Computed values

HSE run on CdCN2 (R-3m) finished: calculated least direct gap = 3.75 eV
HSE run on hexagonal Ca6GaN5 (P63/mcm) finished: calculated least direct gap = 1.80 eV
r²SCAN+rVV10 run on Sr14Sn3As12 (R3) finished: calculated least direct gap = 1.23 eV
HSE run on LaP3O9 (C2221) finished: calculated least direct gap = 7.53 eV, density = 3.40 g/cm³, energy above competing phases = -15 meV/atom; vs lab value: LaP3O9 (amorphous): density = 3.26 g/cm³ (melt-quenched glass)
HSE run on tetragonal BeInAlTe4 (I-4) finished: calculated least direct gap = 1.91 eV
HSE run on trigonal Li3LuP2 (P-3m1) finished: calculated least direct gap = 2.01 eV, calculated band gap with spin-orbit coupling = 0.78 eV
HSE run on monoclinic Ba5PbMo4O18 (C2) finished: calculated least direct gap = 4.19 eV, calculated band gap with spin-orbit coupling = 4.09 eV, density = 6.15 g/cm³, energy above competing phases = 74 meV/atom
HSE run on TbTiTaO6 (Pna21) (remark: 4f levels left out) finished: calculated least direct gap = 4.89 eV, calculated band gap with spin-orbit coupling = 4.87 eV
HSE06+D3 run on tetragonal Ag2BeSiTe4 (I-4) finished: calculated least direct gap = 2.03 eV, calculated band gap with spin-orbit coupling = 1.61 eV, density = 5.97 g/cm³, energy above competing phases = 6 meV/atom
HSE run on Ca9Sn3O2 (P-3m1) finished: calculated least direct gap = 0.63 eV
HSE06+D3 run on orthorhombic Sn(SCN)F (Pnma) finished: calculated least direct gap = 3.85 eV, calculated band gap with spin-orbit coupling = 3.55 eV, density = 3.37 g/cm³, energy above competing phases = 289 meV/atom
HSE run on tetragonal PbZrO4 (I41/a) finished: calculated least direct gap = 3.00 eV, calculated band gap with spin-orbit coupling = 3.02 eV